Calculated properties

1. Ba3NiO4 (No. 167): DFT (r2SCAN) (remark: the magnetic order is undecided) maximum local moment m_max 1.34 Bohr magnetons, saturation magnetization 0.16 T, energy advantage of parallel spin alignment over the best alternative arrangement 0.0 meV per magnetic atom
2. Sc3CrO6 (No. 148): r²SCAN+U (remark: the magnetic order is undecided) maximum local moment m_max 2.46 Bohr magnetons, saturation magnetization 0.31 T, energy advantage of parallel spin alignment over the best alternative arrangement 0.0 meV per magnetic atom
3. HoFe2B2 (I4/mmm): r²SCAN+rVV10 (remark: 4f moments left out) maximum local moment m_max 1.78 Bohr magnetons, saturation magnetization 0.64 T, absolute DOS spin polarization at E_F 27 %, energy advantage of parallel spin alignment over the best alternative arrangement 6 meV per magnetic atom
4. ErV3Co3Sn6 (No. 183): DFT (r2SCAN) (remark: 4f moments left out; the magnetic order is undecided) maximum local moment m_max 1.48 Bohr magnetons, saturation magnetization 0.00 T, absolute DOS spin polarization at E_F 0.00 %, energy advantage of parallel spin alignment over the best alternative arrangement -2 meV per magnetic atom
5. Fe5Sn (No. 164): r²SCAN+rVV10 maximum local moment m_max 2.85 Bohr magnetons, saturation magnetization 1.94 T, absolute DOS spin polarization at E_F 36 %, energy advantage of parallel spin alignment over the best alternative arrangement 72 meV per magnetic atom
6. Sc6RhTe2 (No. 189): DFT (r2SCAN) (remark: the magnetic order is undecided) maximum local moment m_max 0.10 Bohr magnetons, saturation magnetization 0.06 T, absolute DOS spin polarization at E_F 14 %, energy advantage of parallel spin alignment over the best alternative arrangement 2 meV per magnetic atom
7. PrPa2O6 (No. 164): DFT (r2SCAN) (remark: 4f moments left out; the magnetic order is undecided) maximum local moment m_max 0.38 Bohr magnetons, saturation magnetization 0.09 T, absolute DOS spin polarization at E_F 100 %, energy advantage of parallel spin alignment over the best alternative arrangement 0.0 meV per magnetic atom
8. Ti3AuO (No. 221): DFT (r2SCAN) maximum local moment m_max 0.40 Bohr magnetons, saturation magnetization 0.32 T, absolute DOS spin polarization at E_F 56 %, energy advantage of parallel spin alignment over the best alternative arrangement 14 meV per magnetic atom